First-principles data

r2SCAN predicts that the point defect Va_Sn[0] in Pt6PdSn in No. 123 (32-atom cell, chemical potentials of the pure elements) has a defect formation energy of 2.15 eV. rSCAN gives the point defect Va_Pt[0] (next to 5 Pt and 5 Ti) in Ti3Pt5 in No. 123 (32-site supercell, μ_Pt at the Pt-rich limit) (remark: doubtful: it includes the strain energy of another functional's geometry) a defect formation energy of 1.85 eV. LDA predicts that the point defect Va_S[0] (site 1 of 5) in Pb10S9Se in No. 12 (40-atom cell, chemical potentials of the pure elements) (remark: doubtful: it includes the strain energy of another functional's geometry) has a defect formation energy of 2.73 eV. PBEsol predicts that the point defect Va_S[0] (site 6 of 7) in Cd7ZnS7Te in No. 160 (48-atom cell, chemical potentials of the pure elements) has a defect formation energy of 2.75 eV. r2SCAN gives the point defect Va_Ga[0] in BaAu2GaSi in No. 129 (30-atom cell, chemical potentials of the pure elements) a defect formation energy of 0.99 eV. HSE06 gives a neutral Sr interstitial in Sr2AuAg3Al4 in P-4m2 (30-atom cell, from the pure elements) (remark: doubtful: it includes the strain energy of another functional's geometry) a defect formation energy of 2.82 eV. WC gives the point defect Cu_i[0] in KBaVF6 in No. 156 (27-atom cell, chemical potentials of the pure elements) (remark: doubtful: it includes the strain energy of another functional's geometry) a defect formation energy of 3.26 eV. r2SCAN gives the point defect Al_i[0] in In4GaAlAs6 in No. 6 (24-atom cell, chemical potentials of the pure elements) (remark: doubtful) a defect formation energy of 2.28 eV. HSE06 predicts that the point defect Va_Ge[0] (site 2 of 2) in La8Ge5As in No. 82 (28-atom cell, chemical potentials of the pure elements) (remark: doubtful: it includes the strain energy of another functional's geometry) has a defect formation energy of 3.00 eV. PBEsol gives the point defect Pt_Sb[0] in LiMgPtSb in No. 216 (32-atom cell, chemical potentials of the pure elements) a defect formation energy of -0.20 eV. HSE06 predicts that a neutral As-on-Cr antisite in CrAsTe in P213 (24-atom cell, from the pure elements) (remark: doubtful: it includes the strain energy of another functional's geometry) has a defect formation energy of 1.77 eV. LDA gives a neutral I vacancy in Sr2PtI in P21/m (32-atom cell, from the pure elements) (remark: doubtful: it includes the strain energy of another functional's geometry) a defect formation energy of 4.39 eV. PBEsol gives a neutral I-on-Pd antisite in Cs2PdI2Br4 in I4/mmm (36-atom cell, from the pure elements) a defect formation energy of 1.47 eV. BEEF-vdW gives the point defect Va_W[0] (12-fold site) in NbW3 in No. 131 (32-site supercell, μ_Nb at the Nb-rich limit) (remark: doubtful: it includes the strain energy of another functional's geometry) a defect formation energy of 3.65 eV. r2SCAN+SOC gives the point defect Va_Cu[0] in La2CuAl3 in No. 194 (36-atom cell, chemical potentials of the pure elements) (remark: doubtful: it includes the strain energy of another functional's geometry) a defect formation energy of 1.61 eV. r2SCAN gives a neutral Sc vacancy in YSc2RhAl3Si2 in Amm2 (36-atom cell, from the pure elements) a defect formation energy of 3.24 eV. r2SCAN gives the point defect Ge_W[0] in TaWGe2Si2 in No. 123 (24-atom cell, chemical potentials of the pure elements) a defect formation energy of 4.64 eV. OFR2 gives the point defect Au_Ga[0] (4-fold site) in SrPdAuGa2 in No. 67 (30-atom cell, chemical potentials of the pure elements) (remark: doubtful: it includes the strain energy of another functional's geometry) a defect formation energy of 0.22 eV. optB88-vdW predicts that the point defect Va_Cd[0] in Mg2Cd2S3Se in No. 65 (32-atom cell, chemical potentials of the pure elements) (remark: doubtful: it includes the strain energy of another functional's geometry) has a defect formation energy of 2.41 eV. r2SCAN predicts that the point defect O_i[0] in Fe4PtNi3 in No. 51 (32-atom cell, chemical potentials of the pure elements) has a defect formation energy of 0.10 eV. PBEsol predicts that a neutral B vacancy (site 5 of 6) in B6As5Sb in Pm (48-atom cell, from the pure elements) has a defect formation energy of 1.82 eV. MACE-MPA-0 (machine-learned potential) predicts that the point defect Va_U[0] in UCo2Si2 in No. 69 (30-atom cell, chemical potentials of the pure elements) has a defect formation energy of 3.25 eV. PBEsol predicts that the point defect Va_Sn[0] in ZrRu2Sn in No. 123 (32-atom cell, chemical potentials of the pure elements) (remark: doubtful) has a defect formation energy of 3.94 eV. TM predicts that a neutral Mo vacancy (next to 12 Fe and 4 Mo) in ScMo3Fe8 in P3m1 (36-atom cell, from the pure elements) (remark: doubtful: it includes the strain energy of another functional's geometry) has a defect formation energy of 3.99 eV. r2SCAN+D3(BJ)-ATM gives the point defect Te_S[0] (site 1 of 2) in Hf3S5Te in No. 157 (27-atom cell, chemical potentials of the pure elements) a defect formation energy of 1.50 eV. LDA gives the point defect Va_Cu[0] (14-fold site) in YCu6Ge2 in No. 123 (36-atom cell, chemical potentials of the pure elements) (remark: doubtful: it includes the strain energy of another functional's geometry) a defect formation energy of 1.10 eV. optB88-vdW gives the point defect Va_Ag[0] in BaAg2ZnF8 in No. 2 (36-atom cell, chemical potentials of the pure elements) (remark: doubtful: it includes the strain energy of another functional's geometry) a defect formation energy of 2.36 eV. r2SCAN predicts that the point defect Va_O[0] (site 2 of 4) in Hf2TiSiO8 in No. 35 (24-atom cell, chemical potentials of the pure elements) (remark: doubtful: a missing or small moment may come from starting with too little spin, or none) has a defect formation energy of 6.34 eV. PBEsol gives the point defect Zn_Y[0] (site 3 of 3) in Y5IrZn4 in No. 123 (40-atom cell, chemical potentials of the pure elements) a defect formation energy of 1.42 eV. PBEsol gives a neutral Li interstitial in Zn5Se4Te in Imm2 (30-atom cell, from the pure elements) a defect formation energy of 0.44 eV. r2SCAN gives a neutral O interstitial in InMnVF6 in P312 (27-atom cell, from the pure elements) (remark: doubtful: the reference from which the result counts may be unsound) a defect formation energy of -2.11 eV. HSE06 gives the point defect Va_La[0] (site 3 of 3) in La7Ir3 in No. 186 (40-site supercell, μ_La at the La-rich limit) (remark: doubtful: it includes the strain energy of another functional's geometry) a defect formation energy of 1.87 eV.